Compound & Space group & Case & Method & Result \\
\hline
FeZn13 & C2/m & Ga substituting for Zn (site 1 of 5), 7.69% Ga & BEEF-vdW & D(E) averaged from about 0.4 eV below to about 0.4 eV above E_F 0.275 states/eV per atom \\
Cs2PbCrCl6 & I4/m & Bi substituting for Pb, 1 in 4 & DFT (r2SCAN) & D(E) averaged from about 0.4 eV below to about 0.4 eV above E_F 0.169 states/eV per atom; spin polarisation near the Fermi level 99.99 %; net spin magnetisation per cell 17 μ_B; highest spin moment of any atom 3.811 μ_B \\